## Hf2Fe5GeB2 [No. 127]
r2SCAN results
minimum Fe–B interatomic distance: 2.13 angstrom
minimum Hf–B interatomic distance: 2.48 angstrom
minimum Fe–Ge interatomic distance: 2.53 angstrom

## TaPt2Zn2 [Cmmm]
r2SCAN results
partial DOS of Ta 5d states at EF per eV and Ta atom: 0.72
partial DOS of Pt 5d states at EF per eV and Pt atom: 0.21
partial DOS of Zn 3d states at EF per eV and Zn atom: 0.006

## BaAu6Ga2Ge2 [No. 2]
r2SCAN results
Re(ε) at 633 nm: -6.5
ε2 at 633 nm: 20

## Mg2Zn2In [P4/mbm]
r2SCAN results
formation enthalpy: -0.07 eV atom⁻¹